First-principles data

Calculations on an O atom (bonded to 1 In and 2 Ga; 3.25 Å from the defect) at interstitial H (charge +1; as a hydroxyl; nearest metals Ga at 2.3 Å, Zn at 2.6 Å, Zn at 2.8 Å, Ga at 3.3 Å and In at 3.5 Å) in InGaZnO₄ (amorphous, low density, 5.24 g/cm³) with DFT-r2SCAN (remark: not checked against measurements; a learned potential made the glass; without the cell's charged background, about 0.2 eV higher per unit of positive charge; with the core hole its sign may differ) yield an initial-state O 1s core-level binding energy shift relative to the O average in the defect-free film of 0.17 eV and an initial-state O 1s core-level binding energy shift relative to the same atom in the defect-free structure of 0.10 eV.